Crystal & Symmetry & System & Functional & La off-centering distance d_off [Å] \\
\hline
wurtzite ZnO & - & La_Zn, charge +1 & DFT (r2SCAN) & 0.05 \\
zinc-blende GaAs & F-43m & La_Ga, neutral, La relaxed off the site & DFT (r2SCAN) & 0.95 \\